Calculated properties

Q: What does transition-state theory on r2SCAN+rVV10 give for a single indium adatom at an A-type step, with its square microfacet, on Au(111) (remark: this method missed its lab check on barriers; only a scale, as the barrier is under 3 kT)?
A: The step-down hop rate per path at 250 °C is 6.3e+10 s⁻¹ and the step-down hop rate per path at 400 °C is 1.1e+11 s⁻¹.

Task: estimate the transition-state theory on r2SCAN+rVV10 result for a single copper adatom at an A-type step, with its square microfacet, on Re(0001) (remark: this method missed its lab check on barriers).
Answer: step-down hop rate per path at 25 °C 1.2e+06 s⁻¹, step-down hop rate per path at 100 °C 2.2e+07 s⁻¹, step-down hop rate per path at 250 °C 6.1e+08 s⁻¹ and step-down hop rate per path at 400 °C 3.9e+09 s⁻¹

Task: estimate the transition-state theory on RPBE with r2SCAN+rVV10's prefactor result for a single silver adatom at a close-packed step of Al(100) (remark: the same calculation in r2SCAN+rVV10 missed its lab check on barriers).
Answer: step-down hop rate per path at 25 °C 15000 s⁻¹, step-down hop rate per path at 100 °C 710000 s⁻¹, step-down hop rate per path at 250 °C 5.7e+07 s⁻¹ and step-down hop rate per path at 400 °C 6.4e+08 s⁻¹

Q: What does transition-state theory on r2SCAN+rVV10 with PBEsol's prefactor give for a single palladium adatom at an A-type step, with its square microfacet, on Pt(111) (remark: this method missed its lab check on barriers; the slab's magnetism may be an artefact)?
A: The step-down hop rate per path at 25 °C is 1500 s⁻¹, the step-down hop rate per path at 100 °C is 100000 s⁻¹, the step-down hop rate per path at 250 °C is 1.3e+07 s⁻¹ and the step-down hop rate per path at 400 °C is 1.9e+08 s⁻¹.

Q: What does transition-state theory on PBEsol with r2SCAN+rVV10's prefactor give for a single gold adatom at an A-type step, with its square microfacet, on Os(0001) (remark: the same calculation in r2SCAN+rVV10 missed its lab check on barriers)?
A: The step-down hop rate per path at 25 °C is 4.6e+09 s⁻¹, the step-down hop rate per path at 100 °C is 1.4e+10 s⁻¹ and the step-down hop rate per path at 250 °C is 4.9e+10 s⁻¹.

Task: estimate the transition-state theory on RPBE with r2SCAN+rVV10's prefactor result for a single silver adatom at a close-packed step of Ir(100) (remark: the same calculation in r2SCAN+rVV10 missed its lab check on barriers).
Answer: step-down hop rate per path at 25 °C 5700 s⁻¹, step-down hop rate per path at 100 °C 310000 s⁻¹, step-down hop rate per path at 250 °C 2.9e+07 s⁻¹ and step-down hop rate per path at 400 °C 3.7e+08 s⁻¹

Task: estimate the transition-state theory on RPBE with PBEsol's prefactor result for a single adatom of Ru at a step of type A (square microfacet) on Ru(0001), its edge row having Ni in every third site (remark: the same calculation in r2SCAN+rVV10 missed its lab check on barriers; functionals disagree on its spin; the added element's arrangement is assumed).
Answer: step-down hop rate per path at 25 °C 0.018 s⁻¹, step-down hop rate per path at 100 °C 13 s⁻¹, step-down hop rate per path at 250 °C 23000 s⁻¹ and step-down hop rate per path at 400 °C 1.5e+06 s⁻¹

Q: What does transition-state theory on PBEsol with r2SCAN+rVV10's prefactor give for a single Sn adatom at a close-packed step of Ag(100) (remark: the same calculation in r2SCAN+rVV10 missed its lab check on barriers)?
A: The step-down hop rate per path at 25 °C is 4.1e-05 s⁻¹, the step-down hop rate per path at 100 °C is 0.094 s⁻¹, the step-down hop rate per path at 250 °C is 640 s⁻¹ and the step-down hop rate per path at 400 °C is 85000 s⁻¹.